We ran r2SCAN on tetragonal Ca2HfGeO6 [I4/m, No. 87] and found that its onset of strong absorption (10 per μm) is 6.051 eV, its reflectance at 589 nm is 11.38 %, its refractive index at 589 nm is 2.018 and its extinction coefficient at 589 nm is 0.000.
We ran PBEsol on orthorhombic HfRh5 [Cmmm, No. 65] and found that its density of states within about 0.2 eV of the Fermi level is 1.123 states/eV per atom.